[vdW-DF2] orthorhombic SrSc2S3O (Cmc21): theoretical band gap = 1.03 eV
[DFT-r2SCAN] tetragonal Ni3Cu5 (P4mm), under uniaxial strain of +1% in the [110] direction: theoretical band gap = 0.00 eV
[DD-PBE0] cubic Li6PO5Br (F-43m): theoretical smallest direct gap = 8.705 eV
[DFT-PBEsol] trigonal CoBi2O6 (P-31m) (remark: doubtful): elastic constant C44 = 87.39 GPa, Poisson's ratio (Hill average) = 0.305, longitudinal speed of sound in a polycrystal = 4.878 km/s, transverse speed of sound in a polycrystal = 2.585 km/s, elastic Debye temperature = 374.4 K
[MACE-MPA-0 (machine-learned potential)] Cr3Ge (Pm-3n), +0.5% uniaxial strain along [111]: energy relative to the unstrained cell = 0.287 meV/atom, uniaxial stress, positive in tension = 1.538 GPa
[DFT-r2SCAN] orthorhombic Al4N3P (Amm2): volume = 12.6 Å³ per atom
[DFT-HSE06] PtTe2 (P-3m1), -2% biaxial strain in the (0001) plane: density of states within about 0.2 eV of the Fermi level = 0.281 states/eV per atom, mean Fermi velocity = 5.169 10⁵ m/s, energy relative to the unstrained cell = 9.755 meV/atom, mean in-plane stress, positive in tension = -2.582 GPa
[DFT (LDA)] monoclinic C12H32N2Se9 (C2) (remark: doubtful): hole mass (harmonic mean over directions) = 2.998 m_e
[optB88-vdW] WMo2S2Se2Te2 (P3m1) (remark: doubtful: it includes the strain energy of another functional's geometry): formation energy = -0.53 eV per atom
[r2SCAN+D3(BJ)] ZrPtS4 (P2/m), -0.5% uniaxial strain along [001]: hole mass (harmonic mean over directions) = 0.635 m_e, energy relative to the unstrained cell = 0.150 meV/atom, uniaxial stress, positive in tension = -0.459 GPa
[PBEsol+DMFT] SrCuO2 (Cmcm), +1.12% shear strain between [001] and [100]: largest lasting moment of a d shell in the paramagnet = 0.797 μB, largest instantaneous moment of a d shell = 0.923 μB
[MACE-MPA-0 (machine-learned potential)] tetragonal RhPt3Pd2 (P4/mmm): bulk modulus = 218 GPa
[DFT-PBEsol] cubic Tm3PbGe (Pm-3m): magnetic moment = 0.89 μB per atom
[DFT-PBEsol] trigonal Ti3Ru4Ni2Al3 (P-3m1), P-3m1-ordered, unlike-pair fraction 33%: formation energy = -0.73 eV per atom
[PET-OMAD-S (machine-learned potential)] rhombohedral AsInS2 (R3m) (remark: doubtful: it relaxed to a cell whose proportions differ from the given one's by over 8%): volume = 21.3 Å³ per atom
[DFT-PBEsol] FeHf2Ga2 (P4/mbm): volume = 16.6 Å³ per atom